{"compound": "InGaZnO4 quenched into the amorphous state at 270 K ps⁻¹", "system": "Ga atom (bonded to 5 O; 3.43 Å from the defect) at interstitial H (charge -1; as a hydroxyl; nearest metals Zn at 2.4 Å, Ga at 2.4 Å, Ga at 2.8 Å, Ga at 3.4 Å and Ga at 3.6 Å)", "method": "r²SCAN", "remark": "not checked against measurements; a learned potential made the glass; metals trap two of the electrons, and in HSE06 such forms are almost never as stable as charge +1; includes a lasting rearrangement of the glass; without the cell's charged background, about 0.2 eV higher per unit of positive charge; with the core hole its sign may differ", "Ga 1s binding energy shift without final-state effects, relative to the Ga average in the defect-free film [eV]": -0.32, "defect-induced initial-state shift in the Ga 1s binding energy of the same atom [eV]": -0.06}